{"compound": "gaseous VI2", "system": "name: vanadium diiodide", "method": "ωB97M-V//ωB97X-D3(BJ)", "vanadium 3d content of the orbital containing the added electron in the relaxed negative ion [%]": 88, "iodine 5p content of the orbital containing the added electron in the relaxed negative ion [%]": 10, "rms radius of the added electron's orbital at the anion equilibrium geometry [Å]": 1.4}
{"compound": "gaseous VH2", "system": "name: vanadium dihydride", "method": "ωB97M-V//ωB97X-D3(BJ)", "vanadium 3d content of the orbital containing the added electron in the relaxed negative ion [%]": 56, "vanadium 4s content of the orbital containing the added electron in the relaxed negative ion [%]": 41, "rms radius of the added electron's orbital at the anion equilibrium geometry [Å]": 1.9}
{"compound": "gaseous VCp", "system": "name: (cyclopentadienyl)vanadium", "method": "ωB97M-V//ωB97X-D3(BJ)", "remark": "a ground state's spin is unsure", "vanadium 3d content of the orbital containing the added electron in the relaxed negative ion [%]": 74, "carbon 2p content of the orbital containing the added electron in the relaxed negative ion [%]": 13, "weight of the relaxed anion's excess-electron orbital outside the span of the occupied free-atom shells [%]": 13, "rms radius of the added electron's orbital at the anion equilibrium geometry [Å]": 1.8}
{"compound": "gaseous VBr3", "system": "name: vanadium tribromide", "method": "ωB97M-V//ωB97X-D3(BJ)", "vanadium 3d content of the orbital containing the added electron in the relaxed negative ion [%]": 88, "vanadium 4s content of the orbital containing the added electron in the relaxed negative ion [%]": 9, "rms radius of the added electron's orbital at the anion equilibrium geometry [Å]": 1.1}
{"compound": "gaseous VO(NH2)2", "system": "name: diamidooxovanadium", "method": "ωB97M-V//ωB97X-D3(BJ)", "vanadium 3d content of the orbital containing the added electron in the relaxed negative ion [%]": 81, "nitrogen 2p content of the orbital containing the added electron in the relaxed negative ion [%]": 8, "rms radius of the added electron's orbital at the anion equilibrium geometry [Å]": 1.2}
{"compound": "gaseous VCl3(SH)", "system": "name: trichloro(sulfanyl)vanadium", "method": "ωB97M-V//ωB97X-D3(BJ)", "vanadium 3d content of the orbital containing the added electron in the relaxed negative ion [%]": 68, "chlorine 3p content of the orbital containing the added electron in the relaxed negative ion [%]": 16, "sulfur 3p content of the orbital containing the added electron in the relaxed negative ion [%]": 12, "rms radius of the added electron's orbital at the anion equilibrium geometry [Å]": 1.5}